Formula, Space group, Case, Method, Remark, Result
amorphous Ga-Zn-O with Ga:Zn = 1:2, -, "Zn atom (bonded to 4 O; 3.23 Å from the defect) at interstitial H (charge +1; as a hydroxyl; nearest metals Zn at 2.3 Å, Zn at 2.4 Å, Ga at 2.5 Å, Zn at 2.5 Å and Zn at 2.6 Å)", LAK on r²SCAN geometries, such values missed their lab check; a learned potential made the glass, quadrupole coupling C_Q of ⁶⁷Zn 12.1 MHz
"single hydrogen atom at an oxygen vacancy site in amorphous In-Ga-Zn oxide, cation ratio In:Ga:Zn = 3:1:1", -, "q = +1, H–Zn = 1.76 and 1.79 Å, nearest O at 2.83 Å from H", r2SCAN meta-GGA, a learned potential made the glass; this method's wavenumbers just missed their lab check, highest harmonic wavenumber of H 1316 cm-1; Bader charge of H -0.48 e
the gas-phase reaction TeH(NHtBu) → Te + tBuNH2, -, -, CCSD(T)//PBE0-D3(BJ), not checked against measurements; spin-orbit coupling is treated only roughly, reaction enthalpy at 298 K 50.8 kJ/mol
the gas-phase dissociative ionization e⁻ + PbI4 → PbI3⁺ (rearranged) + I + 2 e⁻, -, -, PBE0-D3(BJ)//ωB97X-D3(BJ), not checked against measurements, thermochemical threshold energy at 0 K 9.37 eV
α-quartz SiO2, P3221, "interstitial K, net spin 0 μB at charge +1 and 1 μB at charge 0", r2SCAN meta-GGA, one charge is never the lowest (negative U), mass-weighted displacement ΔQ between the charge states (+1/0) 9.10 amu^½ Å; largest displacement of an atom between the charge states (+1/0) 0.86 Å
monoclinic zirconia, -, "Ge-on-Zr substitution, charge -1, spin 1/2, about C1 symmetry, nucleus: O with 1 Ge at 1.87 Å and 2 Zr at 2.11 to 2.12 Å, 1.87 Å from the atom with the most spin", HSE06 hybrid DFT, this charge is never the stable one, isotropic ¹⁷O hyperfine coupling a -21.7 MHz; axial ¹⁷O hyperfine coupling b (A∥ = a + 2b) -10.0 MHz; quadrupole coupling eQVzz/h of ¹⁷O -3.18 MHz; field-gradient asymmetry η 0.68; net spin on the atom (in its Voronoi cell) 0.058 electrons; net s spin on the atom (in its PAW sphere) 0.003 electrons
amorphous In-Ga-Zn-O (In:Ga:Zn = 3:2:1), -, "In atom (bonded to 5 O at 2.04 to 2.24 Å), undefected host, quenched structure no. 2", r2SCAN meta-GGA, "such values missed their lab check, which had only other elements; a learned potential made the glass", quadrupole coupling C_Q of ¹¹⁵In -256 MHz; field-gradient asymmetry η 0.52
gas-phase reaction YCp3(OMe2) → YCp3 + Me2O, -, -, a collision-limit estimate on ωB97M-V//PBE0-D3(BJ), not checked against measurements, log10 of an upper bound on the high-pressure rate constant in s⁻¹ (200 °C) 11.8; log10 of an upper bound on the high-pressure rate constant in s⁻¹ (300 °C) 12.8
gas-phase dissociation SnEtCl3⁺ → SnEtCl2 + Cl⁺, -, -, ωB97M-V//ωB97X-D3(BJ), not checked against measurements, dissociation energy at 0 K 6.89 eV
hydroxylated wurtzite ZnO(0001) (5.6 bridging OH/nm²), -, "reaction O-H* + HfCl4 → O-HfCl3* + HCl, 1.08 nm² supercell", rev-vdW-DF2//r²SCAN+rVV10, not checked against measurements; other bonds change too; the polar slab has an unscreened field, reaction energy (from the separated reactants to the adsorbed products) -2.63 eV; reaction energy (from the separated reactants to the separated products) -1.91 eV; desorption energy of the gaseous product 0.72 eV
rutile TiO₂ with 2 Ti replaced by Sb and 2 O by N in a supercell of 8 formula units, -, "zero-stress geometry, most favorable configuration found, SG Imm2", DD-PBE0 on r²SCAN+rVV10 geometries, not checked against measurements, calculated band gap 2.39 eV
Al(iPr)3 adsorbed on bare Cu(111), -, "adsorbed as the whole molecule, 0.67 per square nanometre", rev-vdW-DF2, the same calculation in r2SCAN+rVV10 missed its lab check, adsorption energy (negative if bound) -1.09 eV